DFT-r2SCAN predicts that In3Ga2AsSb4 (R3m) has a lattice constant a of 4.453 Å, a lattice constant c of 54.68 Å, a density of 5.548 g/cm³ and a mean distance to the nearest neighbour of 2.668 Å.
DFT-HSE06 gives CsO₄Rb₂Re (#82) a lattice constant a of 6.518 Å, a density of 5.075 g/cm³ and a mean distance to the nearest neighbour of 2.220 Å.
As measured, PdS2 (orthorhombic, Pbca) has a density of 4.71 g/cm³. r2SCAN+D3(BJ) gives 1T-PdS₂ (#164) a lattice constant a of 3.556 Å, a lattice constant c of 4.766 Å, a density of 5.428 g/cm³, a mean distance to the nearest neighbour of 2.392 Å and a mean distance from S to its 3 nearest neighbours of 2.392 Å.
Experimentally, Ag2ZnSnS4 (I-42m) has a = 5.786, c = 10.829 Å (pirquitasite, stannite type). Experimentally, Ag2ZnSnS4 (pirquitasite, I-4) has a density of 4.822 g/cm³ (X-ray density, natural mineral). DFT-HSE06 predicts that Ag2ZnSnS4 (I-42m) has a lattice constant a of 5.514 Å, a lattice constant c of 12.22 Å, a density of 4.719 g/cm³, a mean distance to the nearest neighbour of 2.426 Å, a shortest distance from Ag to its first shell of neighbours of 2.564 Å and a longest distance from Ag to its first shell of neighbours of 2.564 Å.
When unstrained MgSe (cubic) is measured, the density is 4.2 g/cm³. DFT-r2SCAN predicts that MgSe (#160) (ε_[11̄00] = -1.6%, uniaxial) has a lattice constant a of 4.167 Å, a lattice constant c of 30.81 Å, a density of 3.292 g/cm³, a mean distance to the nearest neighbour of 2.561 Å, a shortest distance from Se to its first shell of neighbours of 2.560 Å and a longest distance from Se to its first shell of neighbours of 2.576 Å.
rVV10 predicts that ordered Hf₀.₅Ti₀.₅SeTe (#10) has a lattice constant a of 6.545 Å, a lattice constant b of 3.774 Å, a lattice constant c of 6.595 Å, a density of 6.527 g/cm³, a mean distance to the nearest neighbour of 2.700 Å and a β of the conventional cell of 92.85 °.
DFT-PBEsol gives SrAuAg (P-1) a lattice constant a of 4.722 Å, a lattice constant b of 5.959 Å, a lattice constant c of 6.078 Å, a density of 9.030 g/cm³, a mean distance to the nearest neighbour of 2.914 Å and a mean distance from Ag to its 10 nearest neighbours of 3.141 Å.
DFT-r2SCAN predicts that GeHfMo (#62) has a lattice constant a of 6.978 Å, a lattice constant b of 3.531 Å, a lattice constant c of 8.315 Å, a density of 11.25 g/cm³, a mean distance to the nearest neighbour of 2.624 Å and a shortest distance from Hf to its first shell of neighbours of 2.753 Å.
In experiments on BiRh (P63/mmc), a = 4.08 Å (NiAs type) and the density is 12.5 g/cm³ (powder, 293 K, annealed at 250 C, immersion in CCl4). DFT-PBEsol gives NiAs-type BiRh a lattice constant a of 4.114 Å, a lattice constant c of 5.634 Å, a density of 12.55 g/cm³ and a mean distance to the nearest neighbour of 2.761 Å.
DFT-r2SCAN gives Ti3Mo2Si2C7 (R3m) a lattice constant a of 3.213 Å, a lattice constant c of 57.39 Å, a density of 4.619 g/cm³ and a mean distance to the nearest neighbour of 1.964 Å.
DFT-r2SCAN gives Ba₂IrO₃ (#71) a lattice constant a of 3.885 Å, a lattice constant b of 4.021 Å, a lattice constant c of 13.41 Å, a density of 8.164 g/cm³ and a mean distance to the nearest neighbour of 2.228 Å.
DFT-HSE06 gives MgCd3Te4 (I-42m) a lattice constant a of 6.538 Å, a lattice constant c of 13.07 Å, a density of 5.182 g/cm³, a mean distance to the nearest neighbour of 2.815 Å and a mean distance from Te to its 4 nearest neighbours of 2.831 Å.
In the lab, Ir3V (Pm-3m) shows a = 3.812 Å (L1_2). DFT-r2SCAN gives Cu3Au-type Ir₃V a lattice constant a of 3.809 Å, a density of 18.85 g/cm³, a mean distance to the nearest neighbour of 2.694 Å, a shortest distance from Ir to its first shell of neighbours of 2.694 Å and a longest distance from Ir to its first shell of neighbours of 2.694 Å.
DFT-HSE06 gives Sc3InAlN5 (I4mm) a lattice constant a of 3.155 Å, a lattice constant c of 22.21 Å, a density of 5.207 g/cm³ and a mean distance to the nearest neighbour of 2.127 Å.
DFT-r2SCAN gives La₂P₂PdPt (#187) ((0001)-plane biaxial strain: +2%) a lattice constant a of 4.333 Å, a lattice constant c of 7.983 Å, a density of 8.203 g/cm³, a mean distance to the nearest neighbour of 2.734 Å, a shortest distance from Pt to its first shell of neighbours of 2.502 Å and a longest distance from Pt to its first shell of neighbours of 2.502 Å.
In the lab, unstrained AlLaO3 (perovskite, R-3c) shows a density of 6.532 g/cm³ (from unit-cell volume). In the lab, unstrained AlLaO3 (pseudocubic perovskite, R-3c) shows a = 3.792 Å (single crystal, pseudocubic cell). DFT-r2SCAN gives rhombohedral perovskite AlLaO₃ (ε_[0001] = -1.6%, uniaxial) a lattice constant a of 5.385 Å, a lattice constant c of 12.90 Å, a density of 6.577 g/cm³, a mean distance to the nearest neighbour of 2.023 Å, a shortest distance from O to its first shell of neighbours of 1.897 Å and a longest distance from O to its first shell of neighbours of 1.897 Å.
DFT-r2SCAN predicts that Sb3Se2 (R-3m) (-2.4% biaxial strain in the (0001) plane) has a lattice constant a of 4.003 Å, a lattice constant c of 30.29 Å, a density of 6.200 g/cm³, a mean distance to the nearest neighbour of 2.849 Å, a shortest distance from Se to its first shell of neighbours of 2.852 Å and a longest distance from Se to its first shell of neighbours of 3.441 Å.
r2SCAN+D3(BJ) gives ordered Cd₀.₂₅Hg₀.₇₅O (#6) ((010)-plane biaxial strain: +2%) a lattice constant a of 3.545 Å, a lattice constant b of 5.115 Å, a lattice constant c of 6.977 Å, a density of 10.40 g/cm³ and a strain normal to the (010) plane of -2.419 %.
DFT-r2SCAN predicts that GeSc₂Te (#194) has a lattice constant a of 4.019 Å, a lattice constant c of 13.38 Å, a density of 5.146 g/cm³, a mean distance to the nearest neighbour of 2.800 Å, a shortest distance from Sc to its first shell of neighbours of 2.733 Å and a longest distance from Sc to its first shell of neighbours of 3.001 Å.
In the lab, Au2CaGe2 (I4/mmm) shows a = 4.43, c = 10.23 Å (ThCr2Si2 type, X-ray diffraction) and a density of 9.58 g/cm³ (ThCr2Si2 type, X-ray density, X-ray diffraction). DFT-r2SCAN gives Au₂CaGe₂ (#139) a lattice constant a of 4.447 Å, a lattice constant c of 10.34 Å, a density of 9.408 g/cm³ and a mean distance to the nearest neighbour of 2.694 Å.
DFT-r2SCAN gives CrCuGa₂Rh₄ (#123) (under 7.5 GPa pressure) a lattice constant a of 4.159 Å, a lattice constant c of 5.942 Å, a density of 10.77 g/cm³, a mean distance to the nearest neighbour of 2.555 Å, a shortest distance from Cu to its first shell of neighbours of 2.557 Å and a longest distance from Cu to its first shell of neighbours of 2.557 Å.
DFT-r2SCAN gives ordered Cs₀.₅K₀.₅HS (#6) a lattice constant a of 4.553 Å, a lattice constant b of 5.332 Å, a lattice constant c of 7.008 Å, a density of 2.377 g/cm³, a mean distance to the nearest neighbour of 1.920 Å and a β of the conventional cell of 102.1 °.
DFT-r2SCAN gives TiZrSb (I4/mmm) a lattice constant a of 4.084 Å, a lattice constant c of 15.12 Å, a density of 6.869 g/cm³, a mean distance to the nearest neighbour of 2.803 Å and a mean distance from Sb to its 9 nearest neighbours of 2.944 Å.
DFT-r2SCAN predicts that B₂NP (#156) has a lattice constant a of 2.890 Å, a lattice constant c of 4.857 Å, a density of 3.147 g/cm³, a mean distance to the nearest neighbour of 1.697 Å, a shortest distance from P to its first shell of neighbours of 1.844 Å and a longest distance from P to its first shell of neighbours of 1.973 Å.